DFT results

Ru(10$\bar{1}$0) with one Ru atom 3.0 Å below the surface replaced by Zr was studied in r2SCAN+rVV10 on rescaled rev-vdW-DF2 geometries (remark: the same calculation in rev-vdW-DF2 missed its lab check on pure metals), where its E$_{sub}$ (Zr replacing Ru, solid Zr and Ru as references) equals -0.72 eV and its energy change on moving the impurity to this site from an equivalent site 4.6 Å below the surface equals -0.28 eV.